First-principles data

a learned potential, quasi-harmonic to first order, on a structure that the potential relaxed and DFT didn't gives Cr3Ir4O14 (space group P42/mnm) a MLIP-predicted CLTE at T = 300 K, averaged over the three axes of 3.8 ppm/K, a mean linear thermal expansion coefficient from 300 to 1000 K predicted by a machine-learning potential of 5.4 ppm/K, a thermodynamic Grüneisen parameter at 300 K computed with a machine-learned interatomic potential of 1.02, a thermal pressure coefficient αK_T at 300 K (MLIP) of 2.91 MPa/K, an αa(300 K) from a machine-learned interatomic potential of 4.5 ppm/K and a b-axis CTE at 300 K (ML potential) of 4.5 ppm/K.